Calculated properties

crystal	space group	system	method	remark	result	observed
aluminum oxide (Al2O3)	Pm	neutral oxygen monovacancy (V_O) (site 3 of 9), 30-atom cell	r2SCAN meta-GGA	-	calculated widest gap near the Fermi level 3.407 eV; calculated gap between filled and empty levels 3.407 eV	undoped Al2O3 (phase not stated): band gap 8.8 eV (direct)
Ti8C5	R-3m	Zr substituting for Ti (4-fold site), 3.12% Zr	mTASK	-	density of states within about 0.4 eV of the Fermi level 0.415 states/eV per atom	-
TiMo3Te8	P-6m2	-	mBEEF	-	density of states within about 0.4 eV of the Fermi level 0.257 states/eV per atom	-
Ca4CdAu3Zn8	Cm	-	AM05	doubtful: it includes the strain energy of another functional's geometry	formation energy -0.32 eV per atom	-